Calculations on Ca4P2ClI in No. 166 with DFT-PBEsol yield an E_form of -1.60 eV atom⁻¹.
Calculations on Y3Ru2Au in No. 123 with DFT-HSE06 yield an E_form of -0.64 eV atom⁻¹.
Calculations on TiReAs2 in No. 26 with DFT-PBEsol yield an E_form of -0.46 eV atom⁻¹.
Calculations on Mo3Co2Cu3 in No. 155 with SCAN (remark: doubtful: it includes the strain energy of another functional's geometry) yield an E_form of 0.43 eV atom⁻¹.
With MS0, we obtain for Zr3NO in No. 148 an E_form of -1.88 eV atom⁻¹.
Calculations on Zr2Zn3Al3 in No. 47 with PET-MAD-S 1.6 (machine-learned potential) yield an E_form of -0.49 eV atom⁻¹.
With WC, we obtain for Cs2SeCl2Br4 in No. 139 (remark: doubtful: it includes the strain energy of another functional's geometry) an E_form of -1.25 eV atom⁻¹.
With PET-OMat-S (machine-learned potential), we obtain for Ba2Cu4In3Ga in No. 115 an E_form of -0.17 eV atom⁻¹.